Task: estimate the r²SCAN result for GaNiPdPt [Pmmm].
Answer: theoretical band gap 0.00 eV

Q: What does HSE06 give for Sn$_{2}$Ca$_{4}$SrBa$_{3}$Si$_{2}$ [Pm] (m/n superlattice, m = 1, n = 1)?
A: The theoretical band gap is 0.70 eV.

Q: What does OFR2 give for ZrTiMo2Mg2C2 [P3m1] (1 + 1 superlattice)?
A: The theoretical band gap is 0.00 eV.

Task: estimate the HSE06 result for InPtBaGe$_{2}$ [I4mm].
Answer: theoretical band gap 0.00 eV